{"formula": "Hf₃Pt₁₅Sn₂", "sg": "No. 123", "xc": "GGA-PBE", "magnetic moment per atom [μB/atom]": 0.00}
{"formula": "Rb2YBrF4", "sg": "P4/mmm", "xc": "r2SCAN+rVV10", "D_calc [g cm⁻³]": 4.35, "E_hull (compound itself excluded from the hull) [meV/atom]": 28, "cohesion energy [eV atom⁻¹]": 4.89}
{"formula": "HgK₂Pt₂Te₄", "sg": "No. 12", "xc": "GGA-PBE", "D_calc [g cm⁻³]": 6.25, "E_hull (compound itself excluded from the hull) [meV/atom]": 119, "cohesion energy [eV atom⁻¹]": 3.01}
{"formula": "Li₄O₅Sb", "sg": "No. 2", "xc": "a learned potential, on a structure that the potential relaxed and DFT didn't", "volume of the MLFF-optimized structure without DFT optimization [Å³ per atom]": 9.42, "MLFF formation energy E_form of the MLFF-optimised structure without DFT re-optimisation [eV atom⁻¹]": -1.977, "MLIP energy above competing phases (MLIP-relaxed structure, no DFT relaxation) [meV/atom]": 54}
{"formula": "SrTiO₃ (STO)", "sg": "No. 167", "xc": "r2SCAN meta-GGA", "magnetic moment per atom [μB/atom]": 0.00}
{"formula": "C₂CaO₅", "sg": "No. 167", "xc": "r2SCAN meta-GGA", "mean atomic volume [Å³ per atom]": 9.7}
{"formula": "CrLi₂O₃", "sg": "No. 167", "xc": "r2SCAN+U", "highest magnetic moment on any atom [Bohr magnetons]": 1.88, "μ0M [T]": 0.50, "absolute DOS spin polarization at EF [%]": 100, "energy by which FM order is favored over the best competing order [meV per magnetic atom]": 20}
{"formula": "orthorhombic perovskite lanthanum manganite", "xc": "PBE+U", "highest magnetic moment on any atom [Bohr magnetons]": 3.41, "μ0M [T]": 0.73, "energy by which FM order is favored over the best competing order [meV per magnetic atom]": 12, "lab value": "ordered moment = 3.7 μB (for Mn)"}
{"formula": "Ni₂ScSi₂Ti", "sg": "No. 31", "xc": "r2SCAN meta-GGA", "D_calc [g cm⁻³]": 5.33, "E_hull (compound itself excluded from the hull) [meV/atom]": 47, "cohesion energy [eV atom⁻¹]": 5.40, "density of states at the Fermi level [per eV per atom]": 0.62}
{"formula": "F₅Rb₂V", "sg": "No. 123", "xc": "r2SCAN+U", "mean atomic volume [Å³ per atom]": 19.0}
{"formula": "β-cadmium metaphosphate", "xc": "r2SCAN meta-GGA", "E_f [eV atom⁻¹]": -2.16}
{"formula": "CsORb", "sg": "No. 216", "xc": "AFQMC on cohesion (with the RPA's size correction)", "AFQMC cohesive energy [eV atom⁻¹]": 2.51, "proportion of the cohesion energy arising from correlation effects [%]": 67}